{"compound": "alpha-Al₂O₃", "space_group": "R3̄c, no. 167", "system": "C_Al defect, net spin 1 μB at charge -2 and 2 μB at charge -3", "method": "HISS", "remark": "one charge is never the lowest (negative U); the spin is unsure; this method missed its lab check", "transition level above valence band (-2/-3) [eV]": 6.58, "transition level below conduction band (-2/-3) [eV]": 2.87}
{"compound": "hexagonal La₂O₃", "space_group": "P3̄m1, no. 164", "system": "K_La defect", "method": "HSE06", "remark": "r2SCAN misplaces the host's 4f levels; the host's gap may be too narrow", "transition level above valence band (0/-2) [eV]": 1.17, "transition level below conduction band (0/-2) [eV]": 4.07}
{"compound": "single Sn interstitial in amorphous SiO₂ containing one OH group for every six Si atoms", "system": "mean over cells' lowest sites", "method": "r2SCAN+rVV10 on r2SCAN geometries", "remark": "not checked against measurements; the glass is a bond-switching model", "transition level above valence band (+2/0) [eV]": 2.59}
{"compound": "antimonselite (Sb₂Se₃)", "system": "vanadium incorporated on the Sb sublattice, on the 4c site with 5 Se neighbours at a mean 2.84 Å", "method": "r2SCAN+rVV10 with HSE06 band edges", "remark": "less sure for a partly filled d or f shell; this method missed its lab check", "transition level above valence band (+1/0) [eV]": 0.58, "transition level below conduction band (+1/0) [eV]": 0.83, "transition level above valence band (0/-1) [eV]": 0.83, "transition level below conduction band (0/-1) [eV]": 0.58}
{"compound": "β-Si₃N₄", "system": "Hf_Si–Mg_Si pair, net spin 0 μB at charge 0 and 1 μB at charge -1", "method": "HISS", "remark": "this method missed its lab check", "transition level above valence band (0/-1) [eV]": 1.20, "transition level below conduction band (0/-1) [eV]": 5.42}
{"compound": "Mg3CdTe4", "space_group": "P-43m", "system": "Co on Mg's site, an ordered alloy", "method": "r2SCAN+rVV10 with HSE06 band edges", "remark": "not converged with the cell's size; spin-orbit coupling matters here, and is left out; less sure for a partly filled d or f shell; a charge may not be stable; the host's gap may be too narrow; this method missed its lab check", "transition level above valence band (+1/0) [eV]": 0.01, "transition level below conduction band (+1/0) [eV]": 2.74}
{"compound": "Al4Sb3As", "space_group": "P-43m", "system": "Pd on Al's site, an ordered alloy", "method": "r2SCAN+rVV10 with HSE06 band edges", "remark": "spin-orbit coupling matters here, and is left out; less sure for a partly filled d or f shell", "transition level above valence band (+1/0) [eV]": 0.34, "transition level below conduction band (+1/0) [eV]": 1.08, "transition level above valence band (0/-1) [eV]": 0.73, "transition level below conduction band (0/-1) [eV]": 0.69}
{"compound": "orthorhombic Ta₃N₅", "system": "Kᵢ defect", "method": "HSE06 + a hydrogenic model with r2SCAN's band mass", "remark": "a lower state may be missing; this method missed its lab check", "transition level above valence band (+1/0) [eV]": 2.27, "transition level below conduction band (+1/0) [eV]": 0.00}
{"compound": "Pb2ZrTiO6", "space_group": "R3m", "system": "Rh on Zr's site", "method": "r2SCAN with HSE06 band edges", "remark": "less sure for a partly filled d or f shell; the host's gap is unsure", "transition level above valence band (+2/+1) [eV]": 0.69, "transition level below conduction band (+2/+1) [eV]": 3.19, "transition level above valence band (-1/-5) [eV]": 2.90, "transition level below conduction band (-1/-5) [eV]": 0.98}
{"compound": "cubic Y2O3", "space_group": "Ia-3", "system": "Sr on Y's site, on the 8a site with 6 O neighbours at a mean 2.28 Å", "method": "HSE06", "remark": "the host's gap may be too narrow; not checked against measurements", "transition level above valence band (+1/-1) [eV]": 0.85, "transition level below conduction band (+1/-1) [eV]": 4.81}
{"compound": "InAl₃P₄", "space_group": "P4̄3m, no. 215", "system": "Moᵢ defect, an ordered alloy", "method": "HSE06", "remark": "a lower state may be missing; less sure for a partly filled d or f shell; the host's gap may be too narrow; this method missed its lab check", "transition level above valence band (+2/+1) [eV]": 0.63, "transition level below conduction band (+2/+1) [eV]": 1.77, "transition level above valence band (+1/0) [eV]": 1.27, "transition level below conduction band (+1/0) [eV]": 1.13}
{"compound": "MgZn₇Se₈", "space_group": "F4̄3m, no. 216", "system": "Sn_Mg defect, an ordered alloy", "method": "G0W0 from r2SCAN + r2SCAN relaxation energies", "remark": "the host's gap may be too narrow; not converged with the cell's size; not checked against measurements", "transition level above valence band (+2/+1) [eV]": 1.55, "transition level above valence band (+1/0) [eV]": 1.93}
{"compound": "3C-SiC", "space_group": "F-43m", "system": "Cr on Si's site, net spin 1 μB at charge +1 and 2 μB at charge 0", "lab value": "SiC (4H, P63mc): defect level below the conduction band = 0.18 eV (for Cr, donor), defect level below the conduction band = 0.74 eV (for Cr, donor, deeper level)", "method": "DD-r2SCAN", "transition level above valence band (+1/0) [eV]": 0.21, "transition level below conduction band (+1/0) [eV]": 2.39}
{"compound": "a vacancy of Sn beside an adatom of H in free-standing monolayer 1T-SnS2", "method": "rev-vdW-DF2", "remark": "such values missed their lab check", "transition level above valence band (+1/0) [eV]": 1.02, "transition level below conduction band (+1/0) [eV]": 0.46, "transition level relative to the vacuum level (+1/0) [eV]": -5.93, "transition level above valence band (0/-1) [eV]": 1.43, "transition level below conduction band (0/-1) [eV]": 0.05, "transition level relative to the vacuum level (0/-1) [eV]": -5.51}
{"compound": "Co atom inserted into amorphous GeS₂", "system": "mean over cells' lowest sites", "method": "r2SCAN", "remark": "not checked against measurements; a learned potential made the glass; the guest binds to a flaw of the glass in some cells; charge or spin leaves the guest in some cells; inside a band", "transition level above valence band (+3/+2) [eV]": -0.83, "transition level above valence band (+2/+1) [eV]": -0.26}
{"compound": "cubic SrTiO₃", "space_group": "Pm3̄m, no. 221", "system": "Crᵢ defect", "method": "DD-RSH-CAM", "remark": "a lower state may be missing; less sure for a partly filled d or f shell; this method missed its lab check", "transition level above valence band (+2/0) [eV]": 3.94, "transition level below conduction band (+2/0) [eV]": 0.33}
{"compound": "Ni substituting for W adjacent to V_Se in free-standing monolayer 2H-WSe₂", "method": "rev-vdW-DF2", "remark": "such values missed their lab check", "transition level above valence band (-1/-2) [eV]": 2.10, "transition level below conduction band (-1/-2) [eV]": -0.50, "transition level relative to the vacuum level (-1/-2) [eV]": -3.21}
{"compound": "GaAlSb₂", "space_group": "P4̄m2, no. 115", "system": "Pt_Al defect, an ordered alloy", "method": "HSE06", "remark": "spin-orbit coupling matters here, and is left out; a charge may not be stable; less sure for a partly filled d or f shell", "transition level above valence band (+1/0) [eV]": 0.22, "transition level below conduction band (+1/0) [eV]": 0.88, "transition level above valence band (0/-1) [eV]": 0.45, "transition level below conduction band (0/-1) [eV]": 0.65, "transition level above valence band (-1/-2) [eV]": 0.94, "transition level below conduction band (-1/-2) [eV]": 0.15}
{"compound": "Ga3AlP4", "space_group": "P-43m", "system": "Ge on Al's site, an ordered alloy", "method": "r2SCAN with HSE06 band edges + a hydrogenic model with r2SCAN's band mass", "remark": "this method missed its lab check", "transition level above valence band (+1/0) [eV]": 2.25, "transition level below conduction band (+1/0) [eV]": 0.04}
{"compound": "rhombohedral BaTiO₃", "system": "Ptᵢ defect", "method": "DD-RSH-CAM", "remark": "a lower state may be missing; spin-orbit coupling matters here, and is left out; less sure for a partly filled d or f shell; this method missed its lab check", "transition level above valence band (+4/+3) [eV]": 1.11, "transition level below conduction band (+4/+3) [eV]": 4.08, "transition level above valence band (+3/+2) [eV]": 1.37, "transition level below conduction band (+3/+2) [eV]": 3.82, "transition level above valence band (+2/+1) [eV]": 3.89, "transition level below conduction band (+2/+1) [eV]": 1.30}
{"compound": "Si", "system": "Cᵢ defect, net spin 0 μB at charge 0 and 1 μB at charge -1", "lab value": "Si (Fd-3m): defect level above the valence band = 1 eV (for C, acceptor (0/-), interstitial), defect level below the conduction band = 0.1 eV (for C, interstitial, acceptor, (0/-))", "method": "DD-r2SCAN", "transition level above valence band (0/-1) [eV]": 0.94, "transition level below conduction band (0/-1) [eV]": 0.20}
{"compound": "an extra Co atom in amorphous silicon oxycarbide with 9% C and no H", "system": "mean over cells' lowest sites", "method": "PBEsol on r2SCAN geometries", "remark": "not checked against measurements; the glass is a bond-switching model; an electronic state is unsure; this method may prefer other sites", "transition level above valence band (+1/0) [eV]": 2.01, "transition level above valence band (0/-1) [eV]": 3.40}
{"compound": "low quartz (SiO₂)", "system": "S_O–Zr_Si pair, net spin 0 μB at charge 0 and 1 μB at charge -1", "method": "r2SCAN", "remark": "this method missed its lab check", "transition level above valence band (0/-1) [eV]": 6.16, "transition level below conduction band (0/-1) [eV]": 0.45}
{"compound": "rutile GeO₂", "system": "Cd_Ge defect, net spin 2 μB at charge 0 and 1 μB at charge -1", "method": "HISS", "remark": "this method missed its lab check", "transition level above valence band (0/-1) [eV]": 1.07, "transition level below conduction band (0/-1) [eV]": 3.97}